- an isolated pair of neutral P and Ag atoms, lowest electronic state found: scalar-relativistic r2SCAN highest occupied orbital energy (1.2 Å apart) -5.42 eV, highest occupied orbital energy (1.3 Å apart) -5.56 eV, highest occupied orbital energy (1.4 Å apart) -5.65 eV, highest occupied orbital energy (1.5 Å apart) -5.71 eV, highest occupied orbital energy (1.6 Å apart) -5.74 eV, highest occupied orbital energy (1.8 Å apart) -5.72 eV
- an isolated pair of neutral Zn and Tc atoms, lowest electronic state found: scalar-relativistic r2SCAN highest occupied orbital energy (2.2 Å apart) -4.17 eV, highest occupied orbital energy (2.4 Å apart) -3.89 eV
- an isolated pair of neutral Kr and Xe atoms, lowest electronic state found: scalar-relativistic r2SCAN highest occupied orbital energy (3.5 Å apart) -8.29 eV, highest occupied orbital energy (3.75 Å apart) -8.44 eV
- pair of neutral Lu and Ir atoms in vacuum, lowest-energy electronic state found: scalar-relativistic r2SCAN highest occupied orbital energy (1 Å apart) -2.98 eV, highest occupied orbital energy (1.1 Å apart) -3.01 eV, highest occupied orbital energy (1.2 Å apart) -3.08 eV, highest occupied orbital energy (1.3 Å apart) -3.20 eV, highest occupied orbital energy (1.4 Å apart) -3.36 eV, highest occupied orbital energy (1.5 Å apart) -3.56 eV
- an isolated pair of neutral Kr and Sr atoms, lowest electronic state found: scalar-relativistic r2SCAN highest occupied orbital energy (0.3 Å apart) -1.87 eV, highest occupied orbital energy (0.35 Å apart) -4.56 eV, highest occupied orbital energy (0.4 Å apart) -4.44 eV, highest occupied orbital energy (0.45 Å apart) -4.06 eV, highest occupied orbital energy (0.5 Å apart) -3.45 eV, highest occupied orbital energy (0.6 Å apart) -4.36 eV
- pair of neutral Cr and Rb atoms in vacuum, lowest-energy electronic state found: scalar-relativistic r2SCAN highest occupied orbital energy (2 Å apart) -3.17 eV, highest occupied orbital energy (2.2 Å apart) -3.01 eV, highest occupied orbital energy (2.4 Å apart) -2.93 eV, highest occupied orbital energy (2.6 Å apart) -2.87 eV, highest occupied orbital energy (2.8 Å apart) -2.84 eV
- an isolated pair of neutral Li and Tl atoms, lowest electronic state found: scalar-relativistic r2SCAN highest occupied orbital energy (0.9 Å apart) -4.72 eV, highest occupied orbital energy (1 Å apart) -4.46 eV, highest occupied orbital energy (1.1 Å apart) -4.28 eV, highest occupied orbital energy (1.2 Å apart) -4.14 eV, highest occupied orbital energy (1.3 Å apart) -4.01 eV, highest occupied orbital energy (1.4 Å apart) -3.89 eV
- pair of neutral Rh and W atoms in vacuum, lowest-energy electronic state found: scalar-relativistic r2SCAN highest occupied orbital energy (0.4 Å apart) -3.86 eV, highest occupied orbital energy (0.45 Å apart) -4.07 eV, highest occupied orbital energy (0.5 Å apart) -3.81 eV, highest occupied orbital energy (0.6 Å apart) -2.98 eV, highest occupied orbital energy (0.7 Å apart) -4.44 eV, highest occupied orbital energy (0.8 Å apart) -4.09 eV
- pair of neutral F and Y atoms in vacuum, lowest-energy electronic state found: scalar-relativistic r2SCAN highest occupied orbital energy (0.45 Å apart) -4.81 eV, highest occupied orbital energy (0.5 Å apart) -4.57 eV, highest occupied orbital energy (0.6 Å apart) -3.82 eV, highest occupied orbital energy (0.7 Å apart) -2.17 eV, highest occupied orbital energy (0.8 Å apart) -2.70 eV, highest occupied orbital energy (0.9 Å apart) -2.75 eV
- pair of neutral Tc and Cs atoms in vacuum, lowest-energy electronic state found: scalar-relativistic r2SCAN highest occupied orbital energy (0.35 Å apart) -4.68 eV, highest occupied orbital energy (0.4 Å apart) -3.72 eV, highest occupied orbital energy (0.45 Å apart) -4.63 eV, highest occupied orbital energy (0.5 Å apart) -5.62 eV, highest occupied orbital energy (0.6 Å apart) -3.46 eV, highest occupied orbital energy (0.7 Å apart) -3.31 eV
- pair of neutral Rb and La atoms in vacuum, lowest-energy electronic state found: scalar-relativistic r2SCAN highest occupied orbital energy (2.4 Å apart) -2.82 eV, highest occupied orbital energy (2.6 Å apart) -2.77 eV, highest occupied orbital energy (2.8 Å apart) -2.75 eV, highest occupied orbital energy (3 Å apart) -2.71 eV, highest occupied orbital energy (3.25 Å apart) -2.66 eV
- pair of neutral P and Pd atoms in vacuum, lowest-energy electronic state found: scalar-relativistic r2SCAN highest occupied orbital energy (1.2 Å apart) -5.13 eV, highest occupied orbital energy (1.3 Å apart) -4.99 eV, highest occupied orbital energy (1.4 Å apart) -4.92 eV, highest occupied orbital energy (1.5 Å apart) -4.91 eV, highest occupied orbital energy (1.6 Å apart) -4.93 eV, highest occupied orbital energy (1.8 Å apart) -5.01 eV
- pair of neutral Ga and Tl atoms in vacuum, lowest-energy electronic state found: scalar-relativistic r2SCAN highest occupied orbital energy (1.4 Å apart) -5.57 eV, highest occupied orbital energy (1.5 Å apart) -5.37 eV, highest occupied orbital energy (1.6 Å apart) -5.20 eV, highest occupied orbital energy (1.8 Å apart) -4.91 eV, highest occupied orbital energy (2 Å apart) -4.64 eV, highest occupied orbital energy (2.2 Å apart) -4.40 eV
- pair of neutral Ne and Cr atoms in vacuum, lowest-energy electronic state found: scalar-relativistic r2SCAN highest occupied orbital energy (1.5 Å apart) -3.53 eV, highest occupied orbital energy (1.6 Å apart) -2.53 eV, highest occupied orbital energy (1.8 Å apart) -2.92 eV, highest occupied orbital energy (2 Å apart) -3.23 eV, highest occupied orbital energy (2.2 Å apart) -3.45 eV, highest occupied orbital energy (2.4 Å apart) -3.59 eV
- an isolated pair of neutral Mo and Sn atoms, lowest electronic state found: scalar-relativistic r2SCAN highest occupied orbital energy (2.4 Å apart) -4.40 eV
- pair of neutral C and Ti atoms in vacuum, lowest-energy electronic state found: scalar-relativistic r2SCAN highest occupied orbital energy (0.8 Å apart) -2.50 eV, highest occupied orbital energy (0.9 Å apart) -1.73 eV, highest occupied orbital energy (1 Å apart) -2.65 eV, highest occupied orbital energy (1.1 Å apart) -2.94 eV, highest occupied orbital energy (1.2 Å apart) -3.22 eV, highest occupied orbital energy (1.3 Å apart) -3.49 eV
- pair of neutral Li and Ru atoms in vacuum, lowest-energy electronic state found: scalar-relativistic r2SCAN highest occupied orbital energy (0.35 Å apart) -4.15 eV, highest occupied orbital energy (0.4 Å apart) -3.78 eV, highest occupied orbital energy (0.45 Å apart) -5.40 eV, highest occupied orbital energy (0.5 Å apart) -5.54 eV, highest occupied orbital energy (0.6 Å apart) -5.70 eV, highest occupied orbital energy (0.7 Å apart) -5.47 eV
- an isolated pair of neutral O and In atoms, lowest electronic state found: scalar-relativistic r2SCAN highest occupied orbital energy (0.2 Å apart) -5.09 eV, highest occupied orbital energy (0.25 Å apart) -4.60 eV, highest occupied orbital energy (0.3 Å apart) -4.46 eV, highest occupied orbital energy (0.35 Å apart) -4.20 eV, highest occupied orbital energy (0.4 Å apart) -3.40 eV, highest occupied orbital energy (0.45 Å apart) -2.64 eV
- pair of neutral Ga and Ge atoms in vacuum, lowest-energy electronic state found: scalar-relativistic r2SCAN highest occupied orbital energy (2 Å apart) -4.82 eV, highest occupied orbital energy (2.2 Å apart) -4.98 eV
- pair of neutral V and Hf atoms in vacuum, lowest-energy electronic state found: scalar-relativistic r2SCAN highest occupied orbital energy (1.3 Å apart) -2.94 eV, highest occupied orbital energy (1.4 Å apart) -2.49 eV, highest occupied orbital energy (1.5 Å apart) -3.12 eV, highest occupied orbital energy (1.6 Å apart) -3.48 eV, highest occupied orbital energy (1.8 Å apart) -3.32 eV, highest occupied orbital energy (2 Å apart) -3.09 eV
- pair of neutral Li and Mn atoms in vacuum, lowest-energy electronic state found: scalar-relativistic r2SCAN highest occupied orbital energy (0.07 Å apart) -3.99 eV, highest occupied orbital energy (0.1 Å apart) -3.08 eV, highest occupied orbital energy (0.125 Å apart) -2.52 eV, highest occupied orbital energy (0.15 Å apart) -4.91 eV, highest occupied orbital energy (0.2 Å apart) -4.90 eV, highest occupied orbital energy (0.25 Å apart) -4.90 eV
- an isolated pair of neutral Al and Ti atoms, lowest electronic state found: scalar-relativistic r2SCAN highest occupied orbital energy (0.15 Å apart) -5.33 eV, highest occupied orbital energy (0.2 Å apart) -4.96 eV, highest occupied orbital energy (0.25 Å apart) -4.52 eV, highest occupied orbital energy (0.3 Å apart) -4.05 eV, highest occupied orbital energy (0.35 Å apart) -2.38 eV, highest occupied orbital energy (0.4 Å apart) -2.62 eV
- pair of neutral I and Hf atoms in vacuum, lowest-energy electronic state found: scalar-relativistic r2SCAN highest occupied orbital energy (0.4 Å apart) -4.98 eV, highest occupied orbital energy (0.45 Å apart) -3.21 eV, highest occupied orbital energy (0.5 Å apart) -2.97 eV, highest occupied orbital energy (0.6 Å apart) -4.60 eV, highest occupied orbital energy (0.7 Å apart) -4.19 eV, highest occupied orbital energy (0.8 Å apart) -3.97 eV
- pair of neutral Au and Hg atoms in vacuum, lowest-energy electronic state found: scalar-relativistic r2SCAN highest occupied orbital energy (1.6 Å apart) -4.09 eV, highest occupied orbital energy (1.8 Å apart) -4.62 eV, highest occupied orbital energy (2 Å apart) -4.93 eV, highest occupied orbital energy (2.2 Å apart) -5.14 eV, highest occupied orbital energy (2.4 Å apart) -5.30 eV, highest occupied orbital energy (2.6 Å apart) -5.42 eV